DFT results

selenium replacing silicon at site 3 (surrounded by 4 Ti and 2 Si) in atomic plane 1 of sample 14 of an amorphous Ti0.50Si0.50 contact on silicon by a tunnelling model on HSE06 (our DFT code, unrelaxed) => decimal logarithm of the specific contact resistivity in ohm cm² -9.24
Sb_Ge at the a-Ti0.50(Si,Ge)0.50/Si0.5Ge0.5 contact (plane 4, site 3, 1 Ge + 3 Si neighbours, sample 2) by a tunnelling model on r2SCAN (VASP, relaxed, spin orbit: False) => decimal logarithm of the specific contact resistivity in ohm cm² -9.49
a-Ti0.50Si0.50/Si (contact sample 1, dopant: Ga_Si, plane 3, site 1, NN: 4 Si) by a tunnelling model on HSE06+SOC => decimal logarithm of the specific contact resistivity in ohm cm² -8.50
sulfur replacing silicon at site 2 (surrounded by 1 Ti and 4 Si) in atomic plane 2 of sample 26 of an amorphous Ti0.50Si0.50 contact on silicon by a tunnelling model on HSE06+SOC => decimal logarithm of the specific contact resistivity in ohm cm² -9.36
indium replacing silicon at site 1 (surrounded by 1 Ti and 4 Si) in atomic plane 1 of sample 10 of an amorphous Ti0.50Si0.50 contact on silicon by a tunnelling model on r2SCAN (VASP, relaxed, k points: 4, spin orbit: False) => decimal logarithm of the specific contact resistivity in ohm cm² -8.70
Ga for Ge in the film (site 6, with 7 Ti and 2 Si as neighbours) at a contact of amorphous Ti0.62(Si,Ge)0.38 on Si0.5Ge0.5, sample 4 by a tunnelling model on HSE06+SOC => decimal logarithm of the specific contact resistivity in ohm cm² -8.88
sample 1 of Si0.5Ge0.5 contacted by amorphous Ti0.50(Si,Ge)0.50 with the Si atom at site 1 of plane 3 (adjacent to 2 Ge and 2 Si) replaced by P by a tunnelling model on HSE06+SOC => decimal logarithm of the specific contact resistivity in ohm cm² -9.46
sample 4 of Si0.5Ge0.5 contacted by amorphous Ti0.33(Si,Ge)0.67 with the Si atom at site 1 of plane 5 (adjacent to 1 Ge and 3 Si) replaced by B by a tunnelling model on r2SCAN (VASP, relaxed, k points: 6) => decimal logarithm of the specific contact resistivity in ohm cm² -9.44
Sn replacing Ge in layer 2 at an amorphous Ti0.33(Si,Ge)0.67 contact to Si0.5Ge0.5 (sample 4, site 4, nearest neighbours: 1 Ti, 3 Ge, 1 Si) by a tunnelling model on HSE06+SOC => decimal logarithm of the specific contact resistivity in ohm cm² -8.94
B for Si in the film (site 11, with 7 Ti and 2 Si as neighbours) at a contact of amorphous Ti0.50Si0.50 on Si, sample 7 by a tunnelling model on r2SCAN (VASP, relaxed) => decimal logarithm of the specific contact resistivity in ohm cm² -8.85
antimony replacing silicon at site 3 (surrounded by 1 Ti and 4 Si) in atomic plane 2 of sample 17 of an amorphous Ti0.50Si0.50 contact on silicon by a tunnelling model on r2SCAN (VASP, relaxed, spin orbit: False) => decimal logarithm of the specific contact resistivity in ohm cm² -9.30
sample 2 of Si0.5Ge0.5 contacted by amorphous Ti0.50(Si,Ge)0.50 with the Si atom at site 1 of plane 5 (adjacent to 2 Ge and 2 Si) replaced by As by a tunnelling model on r2SCAN (VASP, relaxed, k points: 4) => decimal logarithm of the specific contact resistivity in ohm cm² -9.50